Simulation summary

Q: What does SevenNet-l3i5 (machine-learned potential) give for tetragonal CoSbO4 (space group I-4m2) (-1.6% (100) biaxial strain)?
A: The average volume per atom is 12.2 Å³ per atom.